First-principles data

Calculations on LiSiH6I (P1) with r2SCAN+rVV10 yield an in-plane conduction-band effective mass of 0.67 mₑ, an electron density-of-states effective mass of 0.62 mₑ, an effective conduction band density of states (300 K) of 1.2e+19 cm^-3, a gap to the next-higher conduction band of 0.68 eV, a hole mass of 9.9 mₑ and an effective hole mass in the layer plane of 15 mₑ. Calculations on TmPaSe4 (C2/m) with r2SCAN+rVV10 yield an in-plane conduction-band effective mass of 4.8 mₑ, an electron density-of-states effective mass of 12 mₑ, an effective conduction band density of states (300 K) of 1.1e+21 cm^-3, a gap to the next-higher conduction band of 0.02 eV, a hole mass of 0.69 mₑ and an effective hole mass in the layer plane of 0.62 mₑ. Calculations on UTe2Br2 (C2/m) with r2SCAN+rVV10 yield an in-plane conduction-band effective mass of 0.87 mₑ, an electron density-of-states effective mass of 3.2 mₑ, an effective conduction band density of states (300 K) of 1.4e+20 cm^-3, a splitting between the lowest CB and the next like-spin CB of 0.00 eV, a hole mass of 1.3 mₑ and an effective hole mass in the layer plane of 1.8 mₑ. With r2SCAN+rVV10, we obtain for SiP (C2/m) an in-plane conduction-band effective mass of 0.39 mₑ, an electron density-of-states effective mass of 1.3 mₑ, an effective conduction band density of states (300 K) of 3.8e+19 cm^-3, a gap to the next-higher conduction band of 0.03 eV, a hole mass of 0.76 mₑ and an effective hole mass in the layer plane of 1.2 mₑ. Calculations on TlPCl3 (P-1) with r2SCAN+rVV10 yield an in-plane conduction-band effective mass of 0.16 mₑ, an electron density-of-states effective mass of 2.6 mₑ, an effective conduction band density of states (300 K) of 1.1e+20 cm^-3, a gap to the next-higher conduction band of 1.46 eV, a hole mass of 0.29 mₑ and an effective hole mass in the layer plane of 0.19 mₑ. Calculations on TlCu(SeO4)(OH) (P21/m) with r2SCAN yield an in-plane conduction-band effective mass of 3.9 mₑ, an electron density-of-states effective mass of 8.2 mₑ, an effective conduction band density of states (300 K) of 5.9e+20 cm^-3, a splitting between the lowest CB and the next like-spin CB of 0.00 eV, a hole mass of 30 mₑ and an effective hole mass in the layer plane of 28 mₑ. With r2SCAN+rVV10, we obtain for InSBr (P21/c) an in-plane conduction-band effective mass of 0.41 mₑ, an electron density-of-states effective mass of 0.46 mₑ, an effective conduction band density of states (300 K) of 7.8e+18 cm^-3, a gap to the next-higher conduction band of 0.00 eV, a hole mass of 1.9 mₑ and an effective hole mass in the layer plane of 3.6 mₑ. Calculations on CuC4NH3I (P-1) with r2SCAN+rVV10 yield an in-plane conduction-band effective mass of 4.4 mₑ, an electron density-of-states effective mass of 6.0 mₑ, an effective conduction band density of states (300 K) of 3.7e+20 cm^-3, a gap to the next-higher conduction band of 0.95 eV, a hole mass of 2.8 mₑ and an effective hole mass in the layer plane of 3.6 mₑ. Calculations on RbTaOBr4 (C2) with r2SCAN+rVV10 yield an in-plane conduction-band effective mass of 1.4 mₑ, an electron density-of-states effective mass of 3.7 mₑ, an effective conduction band density of states (300 K) of 1.8e+20 cm^-3, a gap to the next-higher conduction band of 0.38 eV, a hole mass of 2.1 mₑ and an effective hole mass in the layer plane of 1.6 mₑ. Calculations on PbIn2Br2Cl2 (C2/m) with r2SCAN+rVV10 yield an in-plane conduction-band effective mass of 0.54 mₑ, an electron density-of-states effective mass of 0.98 mₑ, an effective conduction band density of states (300 K) of 2.4e+19 cm^-3, a gap to the next-higher conduction band of 1.09 eV, a hole mass of 0.72 mₑ and an effective hole mass in the layer plane of 0.65 mₑ. Calculations on MgV3I8 (C2/m) with r2SCAN+U+rVV10 yield an in-plane conduction-band effective mass of 3.7 mₑ, an electron density-of-states effective mass of 8.6 mₑ, an effective conduction band density of states (300 K) of 6.3e+20 cm^-3, a splitting between the lowest CB and the next like-spin CB of 0.00 eV, a hole mass of 10 mₑ and an effective hole mass in the layer plane of 9.3 mₑ. With r2SCAN+rVV10, we obtain for HoSI (Pmmn) an in-plane conduction-band effective mass of 0.71 mₑ, an electron density-of-states effective mass of 1.2 mₑ, an effective conduction band density of states (300 K) of 3.3e+19 cm^-3, a gap to the next-higher conduction band of 0.18 eV, a hole mass of 0.88 mₑ and an effective hole mass in the layer plane of 0.93 mₑ. With r2SCAN+rVV10, we obtain for leiteite (ZnAs2O4) an in-plane conduction-band effective mass of 0.69 mₑ, an electron density-of-states effective mass of 2.6 mₑ, an effective conduction band density of states (300 K) of 1.1e+20 cm^-3, a gap to the next-higher conduction band of 0.00 eV, a hole mass of 3.5 mₑ and an effective hole mass in the layer plane of 3.4 mₑ. With r2SCAN+rVV10, we obtain for In2Te2S (C2/m) an in-plane conduction-band effective mass of 0.28 mₑ, an electron density-of-states effective mass of 0.67 mₑ, an effective conduction band density of states (300 K) of 1.4e+19 cm^-3, a gap to the next-higher conduction band of 0.23 eV, a hole mass of 0.77 mₑ and an effective hole mass in the layer plane of 0.57 mₑ. Calculations on Bi2AlSe2BrCl4 (P-1) with r2SCAN+rVV10 yield an in-plane conduction-band effective mass of 0.19 mₑ, an electron density-of-states effective mass of 0.55 mₑ, an effective conduction band density of states (300 K) of 1e+19 cm^-3, a gap to the next-higher conduction band of 0.81 eV, a hole mass of 0.97 mₑ and an effective hole mass in the layer plane of 0.65 mₑ. Calculations on TlTcBr6 (C2/m) with r2SCAN+rVV10 yield an in-plane conduction-band effective mass of 0.44 mₑ, an electron density-of-states effective mass of 1.2 mₑ, an effective conduction band density of states (300 K) of 3.1e+19 cm^-3, a splitting between the lowest CB and the next like-spin CB of 0.82 eV, a hole mass of 0.49 mₑ and an effective hole mass in the layer plane of 0.33 mₑ. Calculations on NaAuBr4·2H2O (Pnma) with r2SCAN+rVV10 yield an in-plane conduction-band effective mass of 1.1 mₑ, an electron density-of-states effective mass of 1.7 mₑ, an effective conduction band density of states (300 K) of 5.4e+19 cm^-3, a gap to the next-higher conduction band of 0.00 eV, a hole mass of 4.0 mₑ and an effective hole mass in the layer plane of 2.7 mₑ. Calculations on MnSb2F8 (C2/m) with r2SCAN+U+rVV10 yield an in-plane conduction-band effective mass of 1.9 mₑ, an electron density-of-states effective mass of 1.2 mₑ, an effective conduction band density of states (300 K) of 3.3e+19 cm^-3, a splitting between the lowest CB and the next like-spin CB of 0.06 eV, a hole mass of 9.9 mₑ and an effective hole mass in the layer plane of 12 mₑ. With r2SCAN+rVV10, we obtain for PaGeSe3 (Pmc21) an in-plane conduction-band effective mass of 2.0 mₑ, an electron density-of-states effective mass of 5.2 mₑ, an effective conduction band density of states (300 K) of 3e+20 cm^-3, a splitting between the lowest CB and the next like-spin CB of 0.00 eV, a hole mass of 1.2 mₑ and an effective hole mass in the layer plane of 0.89 mₑ. Calculations on (H3O)2MgZr2(SO4)6·2H2O (P1) with r2SCAN+rVV10 yield an in-plane conduction-band effective mass of 39 mₑ, an electron density-of-states effective mass of 18 mₑ, an effective conduction band density of states (300 K) of 1.9e+21 cm^-3, a gap to the next-higher conduction band of 0.23 eV, a density of states effective mass of holes of 25 mₑ and a VB effective density of states at 300 K of 3.1e+21 cm^-3. With r2SCAN+rVV10, we obtain for ErBiCl6 (C2) an in-plane conduction-band effective mass of 4.1 mₑ, an electron density-of-states effective mass of 6.4 mₑ, an effective conduction band density of states (300 K) of 4e+20 cm^-3, a gap to the next-higher conduction band of 0.21 eV, a hole mass of 3.3 mₑ and an effective hole mass in the layer plane of 3.5 mₑ. With r2SCAN+rVV10, we obtain for AgBSe2 (P-1) an in-plane conduction-band effective mass of 0.31 mₑ, an electron density-of-states effective mass of 0.50 mₑ, an effective conduction band density of states (300 K) of 9e+18 cm^-3, a gap to the next-higher conduction band of 1.21 eV, a hole mass of 0.70 mₑ and an effective hole mass in the layer plane of 0.99 mₑ. Calculations on Tl3SCl (C2/m) with r2SCAN+rVV10 yield an in-plane conduction-band effective mass of 0.36 mₑ, an electron density-of-states effective mass of 0.78 mₑ, an effective conduction band density of states (300 K) of 1.7e+19 cm^-3, a gap to the next-higher conduction band of 0.57 eV, a hole mass of 0.60 mₑ and an effective hole mass in the layer plane of 0.53 mₑ. Calculations on NaOsOCl4 (C2/m) with r2SCAN+rVV10 yield an in-plane conduction-band effective mass of 12 mₑ, an electron density-of-states effective mass of 6.9 mₑ, an effective conduction band density of states (300 K) of 4.6e+20 cm^-3, a splitting between the lowest CB and the next like-spin CB of 0.60 eV, a hole mass of 0.77 mₑ and an effective hole mass in the layer plane of 0.52 mₑ. With r2SCAN+rVV10, we obtain for C16H36Ag2N8O8 (P-1) an in-plane conduction-band effective mass of 1.3 mₑ, an electron density-of-states effective mass of 1.2 mₑ, an effective conduction band density of states (300 K) of 3.3e+19 cm^-3, a gap to the next-higher conduction band of 0.51 eV, a hole mass of 12 mₑ and an effective hole mass in the layer plane of 8.2 mₑ. Calculations on CmTeI (Pmmn) with r2SCAN+rVV10 yield an in-plane conduction-band effective mass of 2.0 mₑ, an electron density-of-states effective mass of 4.1 mₑ, an effective conduction band density of states (300 K) of 2e+20 cm^-3, a splitting between the lowest CB and the next like-spin CB of 0.00 eV, a hole mass of 0.79 mₑ and an effective hole mass in the layer plane of 0.53 mₑ. Calculations on Li(XeF2)3(AsF6) (P21) with r2SCAN+rVV10 yield an in-plane conduction-band effective mass of 2.3 mₑ, an electron density-of-states effective mass of 3.9 mₑ, an effective conduction band density of states (300 K) of 1.9e+20 cm^-3, a gap to the next-higher conduction band of 0.00 eV, a hole mass of 43 mₑ and an effective hole mass in the layer plane of 48 mₑ. Calculations on YMnInS3 (Pnma) with r2SCAN+rVV10 yield an in-plane conduction-band effective mass of 1.6 mₑ, an electron density-of-states effective mass of 1.9 mₑ, an effective conduction band density of states (300 K) of 6.4e+19 cm^-3, a splitting between the lowest CB and the next like-spin CB of 0.00 eV, a hole mass of 1.1 mₑ and an effective hole mass in the layer plane of 1.3 mₑ. With r2SCAN+rVV10, we obtain for Si2HI (P21) an in-plane conduction-band effective mass of 0.22 mₑ, an electron density-of-states effective mass of 1.0 mₑ, an effective conduction band density of states (300 K) of 2.5e+19 cm^-3, a gap to the next-higher conduction band of 0.36 eV, a hole mass of 0.58 mₑ and an effective hole mass in the layer plane of 0.43 mₑ. Calculations on LiCrO3F (C2/m) with r2SCAN yield an in-plane conduction-band effective mass of 3.7 mₑ, an electron density-of-states effective mass of 3.6 mₑ, an effective conduction band density of states (300 K) of 1.7e+20 cm^-3, a gap to the next-higher conduction band of 0.05 eV, a hole mass of 11 mₑ and an effective hole mass in the layer plane of 7.9 mₑ. Calculations on C4H14Al2N2O10P2 (P21/c) with r2SCAN+rVV10 yield an in-plane conduction-band effective mass of 0.65 mₑ, an electron density-of-states effective mass of 0.74 mₑ, an effective conduction band density of states (300 K) of 1.6e+19 cm^-3, a gap to the next-higher conduction band of 1.05 eV, a hole mass of 6.3 mₑ and an effective hole mass in the layer plane of 9.0 mₑ. With r2SCAN+rVV10, we obtain for Ta3TeBr7 (Cm) an in-plane conduction-band effective mass of 3.4 mₑ, an electron density-of-states effective mass of 2.7 mₑ, an effective conduction band density of states (300 K) of 1.1e+20 cm^-3, a gap to the next-higher conduction band of 0.99 eV, a hole mass of 7.4 mₑ and an effective hole mass in the layer plane of 6.5 mₑ.